melt-quenched amorphous InGaZnO$_4$ (quench rate 3 K/ps), O atom (neighbours Ga at 1.88 Å (which has 5 O), Zn at 1.96 Å (4 O), Zn at 2.02 Å (4 O), In at 2.23 Å (6 O)), undefected host, quenched structure no. 1, broadening width 1 eV, energies corrected to reproduce the experimental peak in ZnO by r²SCAN with a full core hole (remark: not checked against measurements; a learned potential made the glass) → peak absorption cross section at the oxygen K edge (1st peak out of 3) 1.25 Mb, cross section at the 2nd of 3 maxima in the O K-edge NEXAFS 0.87 Mb, absolute height of the 3rd of 3 oxygen K-edge absorption peaks 0.39 Mb